## Ti<sub>4</sub>BN<sub>2</sub> (#63), single palladium impurity atom
r2SCAN results
solution energy of Pd on the B site: 0.54 eV
heat of solution of palladium on the boron sublattice at the solubility limit: 1.41 eV
Pd_B defect relaxation volume ΔV<sub>rel</sub>: 11.5 Å3